DFT results

- barium chloride (No. 141): DD-RSH-CAM with spin-orbit coupling calculated DD-RSH-CAM direct–fundamental gap difference Eg,dir − Eg 0.00 eV
- magnesium metasilicate (No. 12): DD-RSH-CAM calculated DD-RSH-CAM direct–fundamental gap difference Eg,dir − Eg 0.30 eV
- rubidium hexafluorogermanate (No. 123): DD-RSH-CAM with spin-orbit coupling calculated DD-RSH-CAM direct–fundamental gap difference Eg,dir − Eg 0.00 eV
- magnesium cyanamide (No. 62): DD-RSH-CAM calculated DD-RSH-CAM direct–fundamental gap difference Eg,dir − Eg 0.00 eV